Crystal	Symmetry	Functional	Result
Pb2CdSTe2	P-3m1	PET-OMat-S (machine-learned potential)	elastic stiffness c44 16.00 GPa; isotropic Poisson ratio (VRH) 0.348; polycrystalline longitudinal sound velocity 2.912 km/s; polycrystalline shear wave velocity 1.405 km/s; Debye temperature from elastic wave velocities 150.8 K
Nb4Au3	P6/mmm, no. 191	MACE-MPA-0 (machine-learned potential)	elastic stiffness c44 57.10 GPa; isotropic Poisson ratio (VRH) 0.343; polycrystalline longitudinal sound velocity 4.698 km/s; polycrystalline shear wave velocity 2.300 km/s; Debye temperature from elastic wave velocities 292.9 K
La3YAl8	P3m1	PET-OMat-S (machine-learned potential)	elastic stiffness c44 51.13 GPa; isotropic Poisson ratio (VRH) 0.212; polycrystalline longitudinal sound velocity 5.390 km/s; polycrystalline shear wave velocity 3.260 km/s; Debye temperature from elastic wave velocities 382.5 K
HfAg2	P4/nmm	HISS	elastic stiffness c44 62.09 GPa; isotropic Poisson ratio (VRH) 0.306; polycrystalline longitudinal sound velocity 3.754 km/s; polycrystalline shear wave velocity 1.986 km/s; Debye temperature from elastic wave velocities 246.2 K
Ta5Mo2	R-3m	PET-OMAD-S (machine-learned potential)	elastic stiffness c44 56.42 GPa; isotropic Poisson ratio (VRH) 0.383; polycrystalline longitudinal sound velocity 4.131 km/s; polycrystalline shear wave velocity 1.798 km/s; Debye temperature from elastic wave velocities 235.6 K
Hf2CN4	P-3m1	PET-MAD-S 1.6 (machine-learned potential)	elastic stiffness c44 23.18 GPa; isotropic Poisson ratio (VRH) 0.396; polycrystalline longitudinal sound velocity 5.283 km/s; polycrystalline shear wave velocity 2.195 km/s; Debye temperature from elastic wave velocities 320.5 K
V3MoRu2	P4/mmm, no. 123	PET-OMAD-S (machine-learned potential)	elastic stiffness c44 86.71 GPa; isotropic Poisson ratio (VRH) 0.331; polycrystalline longitudinal sound velocity 6.233 km/s; polycrystalline shear wave velocity 3.131 km/s; Debye temperature from elastic wave velocities 440.3 K
KNaMgTe2	I-4m2, no. 119	PBEsol	elastic stiffness c44 -0.57 GPa
Zr3Si5	P-62m	MACE-MPA-0 (machine-learned potential)	elastic stiffness c44 106.6 GPa; isotropic Poisson ratio (VRH) 0.249; polycrystalline longitudinal sound velocity 7.167 km/s; polycrystalline shear wave velocity 4.141 km/s; Debye temperature from elastic wave velocities 535.5 K
NbWMo4	P3m1, no. 156	PET-MAD-S 1.6 (machine-learned potential)	elastic stiffness c44 89.82 GPa; isotropic Poisson ratio (VRH) 0.294; polycrystalline longitudinal sound velocity 5.067 km/s; polycrystalline shear wave velocity 2.736 km/s; Debye temperature from elastic wave velocities 359.9 K
V2Sn	I4/mmm, no. 139	PET-OMAD-S (machine-learned potential)	elastic stiffness c44 74.43 GPa; isotropic Poisson ratio (VRH) 0.303; polycrystalline longitudinal sound velocity 5.515 km/s; polycrystalline shear wave velocity 2.930 km/s; Debye temperature from elastic wave velocities 392.0 K
CaSb2SnO6	R3, no. 146	MACE-MPA-0 (machine-learned potential)	elastic stiffness c44 10.67 GPa; isotropic Poisson ratio (VRH) 0.304; polycrystalline longitudinal sound velocity 3.703 km/s; polycrystalline shear wave velocity 1.964 km/s; Debye temperature from elastic wave velocities 254.8 K